Q: What does GGA-PBEsol give for monoclinic ordered BaSn0.5Si0.25Ge2.25 (space group Cm, no. 8)?
A: The mean interatomic distance between tin and its 5 nearest neighbouring atoms is 2.874 angstrom and the mean interatomic distance between silicon and its 5 nearest neighbouring atoms is 2.656 angstrom.